Simulation summary

hexagonal Rh6MgSiAs3 (P-6m2) was studied in r²SCAN+SOC, where its ΔHf equals -0.68 eV atom⁻¹.

orthorhombic CrSnAgSe3 (Cmcm) was studied in vdW-DF2 (remark: doubtful: it includes the strain energy of another functional's geometry), where its ΔHf equals -0.29 eV atom⁻¹.

cubic copper germanide (Cu3Ge) (Pm-3m) was studied in r²SCAN+SOC (remark: doubtful: it includes the strain energy of another functional's geometry), where its ΔHf equals 0.04 eV atom⁻¹.

Within MACE-MPA-0 (machine-learned potential), tetragonal PdRhSc2 (P4/mmm) is found to have a ΔHf of -0.97 eV atom⁻¹.